DFT results

With PBEsol, we obtain for Cl diffusion along the coincidence interface of Cu(111) with β-Si3N4(0001) (matched at 9:1 surface cells, rotated by 0°, Si3N4 strained by -0.3% and -0.3%) (remark: the same calculation in r2SCAN missed its lab check; an idealized interface) a [-101] diffusion activation energy, migration plus any defect formation of 1.55 eV and a [1-21] diffusion activation energy, migration plus any defect formation of 1.55 eV.

With r²SCAN, we obtain for bcc Nb Σ9 (114)[1-10] symmetric tilt grain boundary, O diffusion (remark: this method missed its lab check) a [1-10] diffusion activation energy, migration plus any defect formation of 1.08 eV, a [22-1] diffusion activation energy, migration plus any defect formation of 1.17 eV, a change in diffusion activation energy from bulk to boundary (direction of lowest activation energy) of -0.02 eV and an activation enthalpy of s·δ·Dgb relative to volume diffusion, lowest-energy direction of 0.11 eV.

With r²SCAN, we obtain for thorium interfacial diffusion at the coincidence-lattice interface of Ir(111) against N-terminated WC-type TaN(0001) (matched at 16:13 surface cells, rotated by 13.9°, TaN strained by 2.7% and 2.7%) (remark: this method missed its lab check; an idealized interface; may depend on the cell's width) a [-101] diffusion activation energy, migration plus any defect formation of 4.08 eV, a change in diffusion activation energy from bulk to boundary (direction of lowest activation energy) of 1.08 eV and an activation enthalpy of s·δ·Dgb relative to volume diffusion, lowest-energy direction of -4.68 eV.

Calculations on in-plane diffusion of Zr in the Σ3 (112)/[1-10] symmetric tilt GB of BCC Mo with PBEsol (remark: the same calculation in r2SCAN missed its lab check) yield a [1-10] diffusion activation energy, migration plus any defect formation of 3.86 eV, a [11-1] diffusion activation energy, migration plus any defect formation of 3.90 eV, a change in diffusion activation energy from bulk to boundary (direction of lowest activation energy) of -0.31 eV and an activation enthalpy of s·δ·Dgb relative to volume diffusion, lowest-energy direction of -0.34 eV.

With RPBE, we obtain for B interface diffusion at the Mo(110) ∥ TiN(111) CSL interface (Ti termination) (matched at 14:13 surface cells, rotated by 0.8°, TiN strained by 0.2% and -2.7%) (remark: the same calculation in r2SCAN missed its lab check; an idealized interface) a [-111] diffusion activation energy, migration plus any defect formation of 2.12 eV, a [1-12] diffusion activation energy, migration plus any defect formation of 2.12 eV, a change in diffusion activation energy from bulk to boundary (direction of lowest activation energy) of 0.92 eV and an activation enthalpy of s·δ·Dgb relative to volume diffusion, lowest-energy direction of -0.81 eV.

Calculations on platinum diffusion in the Ru lattice with RPBE (remark: the same calculation in r2SCAN missed its lab check) yield a total activation energy for diffusion of 4.68 eV.

Calculations on Mg diffusion along the Σ9 (221)[1-10] symmetric tilt grain boundary in fcc Cu with PBEsol (remark: the same calculation in r2SCAN missed its lab check) yield a [1-10] diffusion activation energy, migration plus any defect formation of 0.88 eV and a [11-4] diffusion activation energy, migration plus any defect formation of 1.37 eV.

With r²SCAN, we obtain for Si diffusion in bulk W (remark: this method missed its lab check) a total activation energy for diffusion of 5.25 eV.

Calculations on boron diffusion along the coincidence-site-lattice interface between rhodium (111) and titanium-terminated TiN(111) (matched at 16:13 surface cells, rotated by 13.9°, TiN strained by -0.4% and -0.4%) with RPBE (remark: the same calculation in r2SCAN missed its lab check; an idealized interface) yield a [-101] diffusion activation energy, migration plus any defect formation of 1.78 eV, a [1-21] diffusion activation energy, migration plus any defect formation of 1.78 eV, a change in diffusion activation energy from bulk to boundary (direction of lowest activation energy) of -0.26 eV and an activation enthalpy of s·δ·Dgb relative to volume diffusion, lowest-energy direction of -0.55 eV.

Calculations on diffusive transport of magnesium along the Σ3[1-10](112) symmetric tilt GB in rhodium (fcc) with PBEsol (remark: the same calculation in r2SCAN missed its lab check) yield a [1-10] diffusion activation energy, migration plus any defect formation of 2.74 eV, a [11-1] diffusion activation energy, migration plus any defect formation of 2.85 eV, a change in diffusion activation energy from bulk to boundary (direction of lowest activation energy) of -1.19 eV and an activation enthalpy of s·δ·Dgb relative to volume diffusion, lowest-energy direction of -1.42 eV.

With PBEsol, we obtain for Cu diffusion along the coherent interface of Al(111) with Ti-terminated TiN(111) (matched at 1:1 surface cells, rotated by 0°, TiN strained by -5.6% and -5.6%) (remark: the same calculation in r2SCAN missed its lab check; an idealized interface) a [-101] diffusion activation energy, migration plus any defect formation of 1.28 eV, a [1-21] diffusion activation energy, migration plus any defect formation of 1.28 eV, a change in diffusion activation energy from bulk to boundary (direction of lowest activation energy) of -0.05 eV and an activation enthalpy of s·δ·Dgb relative to volume diffusion, lowest-energy direction of -0.03 eV.

Calculations on nitrogen diffusion in the Ir lattice with RPBE+D4 (remark: the same calculation in r2SCAN missed its lab check) yield a total activation energy for diffusion of 2.11 eV.

With r²SCAN, we obtain for N diffusion along the coincidence interface of Mo(110) with N-terminated wurtzite AlN(000-1) (matched at 6:5 surface cells, rotated by 19.5°, AlN strained by 1.4% and -0.6%) (remark: this method missed its lab check; an idealized interface) a [-111] diffusion activation energy, migration plus any defect formation of 1.92 eV, a [1-12] diffusion activation energy, migration plus any defect formation of 1.94 eV, a change in diffusion activation energy from bulk to boundary (direction of lowest activation energy) of 1.13 eV and an activation enthalpy of s·δ·Dgb relative to volume diffusion, lowest-energy direction of -0.50 eV.

Calculations on W diffusion along the coincidence interface of Ru(0001) with bcc Ta(110) (matched at 6:5 surface cells, rotated by 19.5°, Ta strained by 0.2% and -1.8%) with RPBE (remark: the same calculation in r2SCAN missed its lab check; an idealized interface; metastable, as the host can rebuild around the defect) yield a [2-1-10] diffusion activation energy, migration plus any defect formation of 3.80 eV, a [01-10] diffusion activation energy, migration plus any defect formation of 3.97 eV, a change in diffusion activation energy from bulk to boundary (direction of lowest activation energy) of -1.11 eV and an activation enthalpy of s·δ·Dgb relative to volume diffusion, lowest-energy direction of -1.20 eV.

With PBEsol, we obtain for silicon interfacial diffusion at the coincidence-lattice interface of Mo(110) against Ta-terminated WC-type TaN(0001) (matched at 15:14 surface cells, rotated by 0.4°, TaN strained by 1.4% and -0.7%) (remark: the same calculation in r2SCAN missed its lab check; an idealized interface) a [-111] diffusion activation energy, migration plus any defect formation of 4.26 eV and a [1-12] diffusion activation energy, migration plus any defect formation of 4.00 eV.